DFT results

According to r²SCAN, a 2D form of zirconium(IV) sulfide (biaxial in-plane strain ε = -0.75%) has a lowest optical phonon at the zone centre (negative if imaginary) of 160.6 cm⁻¹.